Q: What does HSE06 give for the Sb–vacancy pair in Si-I (charge 0, spin 1/2, about Cs symmetry, nucleus: Si with 3 Si at 2.34 to 2.35 Å, with the most spin) (remark: the ground state is unsure; the isotropic part lacks core polarization)?
A: The A_iso(²⁹Si) is -311 MHz and the b(²⁹Si) (A∥ = a + 2b) is -55.8 MHz.